Computed values

DFT-PBEsol gives Pd2Pt3Ni2 (space group I4mm) (on the lattice of Co2Pt3Ni2) a magnetization M of 0.20 μ_B/atom.

r²SCAN+SOC predicts that Ni<sub>3</sub>Pd<sub>2</sub>Cu (space group P-3m1) (at 3 GPa) has a magnetization M of 0.51 μ_B/atom.

optB88-vdW gives Co2NiSiO4 (space group Fmm2) a magnetization M of 0.75 μ_B/atom.

HISS gives PuGe2 (space group P6/mmm) (remark: not the ground state) a magnetization M of 1.65 μ_B/atom.

DFT (LDA) predicts that Cs2RbFeF6 (space group I4/m) (spins ferromagnetic) has a magnetization M of 0.50 μ_B/atom.

AM05 gives VS (vanadium monosulfide) (space group Cmcm) (on the lattice of VSe) a magnetization M of 0.00 μ_B/atom.

PBEsol+SOC predicts that CdFe3O4 (space group R-3m) has a magnetization M of 0.00 μ_B/atom.

DFT (r2SCAN) predicts that La<sub>3</sub>TiAl<sub>2</sub>O<sub>9</sub> (space group P-3m1) (-1.5% biaxial strain in the (11-20) plane) has a magnetization M of 0.07 μ_B/atom.

WC gives CuCo5 (space group Cmmm) a magnetization M of 1.33 μ_B/atom.

HSE12s predicts that Co<sub>2</sub>CuIn<sub>4</sub> (space group C2/m) (on the lattice of Co2CuAl4) has a magnetization M of 0.44 μ_B/atom.

DFT (LDA) predicts that UPt (space group Cmcm) (+2.4% biaxial strain in the (001) plane) (remark: doubtful: a label or description may not fit the structure that was computed) has a magnetization M of 0.25 μ_B/atom. Experiment gives unstrained UPt (CrB type, Cmcm) a saturation moment per atom of 0.113 μB.

DFT-PBEsol gives Ag<sub>2</sub>PbVO<sub>4</sub> (space group P-6m2) a magnetization M of 0.12 μ_B/atom.